DFT results

TASK predicts that oxygen vacancy with incorporated nitrogen near the interface between amorphous HfO₂ and the amorphous SiO₂ beneath it (distance from interface 1 into the amorphous SiO₂: 1.5 Å) (remark: one site in one model; a metastable level in HSE06; the same calculation in HSE06 missed its lab check) has a (+1/0) charge transition level above the VBM of amorphous HfO₂ of 1.22 eV and a (0/-1) charge transition level above the VBM of amorphous HfO₂ of 0.91 eV.